Computed values

Tl3Sb2AsTe6 [C2/m, no. 12] | HSE06 | computed bandgap: 0.6 eV
AlRhFeHf, thin (110)-oriented layer, ~9 Å thick, outermost Al replaced by Tl | HSE06 | computed bandgap: 0.0 eV
Ga2AuPt, thin (110)-oriented layer, film thickness ~9 Å, plane indexed on the ordered lattice, Zn replacing the outermost Ga atoms | PBEsol | computed bandgap: 0.0 eV
Al6Pt2CaSr [Amm2, no. 38] | HSE06 | computed bandgap: 0.0 eV
ordered InSe0.5S0.5 [P63mc, no. 186], two-dimensional crystal, 4L | rVV10 | computed bandgap: 0.5 eV
MnMoNbTa(110) slab [F-43m, no. 216], slab thickness = 6.6 Å | HSE06 | computed bandgap: 0.0 eV
Mo5Nb2TaC8 [Pm, no. 6] | HSE06 | computed bandgap: 0.0 eV
Pt8Co(100) slab [I4/mmm, no. 139], slab thickness = 12.4 Å | HSE06 | computed bandgap: 0.0 eV
YCu4Zn2 [I4/mmm], (100) surface, 12.7 Å film | HISS | computed bandgap: 0.0 eV
Fe2P2O7, thin (010)-oriented layer, film thickness ~12 Å | HSE06 | computed bandgap: 3.2 eV
Pt3Ir(100) slab [P4/nmm, no. 129], slab thickness = 4.1 Å | PBEsol | computed bandgap: 0.0 eV
SrCaAuAg [F-43m], (110) surface, 10.5 Å film | HSE06 | computed bandgap: 0.0 eV